Computed values

amorphous GeSe, reaction Ge-Ge + H2S → Ge-SH + H-Ge of one molecule with one Ge-Ge bond, at one 2.6 Å bond picked as typical, with the attacked Ge bonded to 3 Se and 1 Ge, and the leaving Ge to 2 Se and 1 Ge at angles of 94° and 103° to the bond / rev-vdW-DF2 on r2SCAN+rVV10 geometries (remark: not checked against measurements; a learned potential made the glass; other bonds change too) / encounter complex energy relative to the infinitely separated molecule and glass 0.72 eV